Calculations on Sn2HfGeN4 (space group #8) with DFT-PBE (remark: doubtful: it includes the strain energy of another functional's geometry) yield a mixing enthalpy with respect to Ima2 SnGeN2 and Ima2 SnHfN2 of 0.267 meV/atom.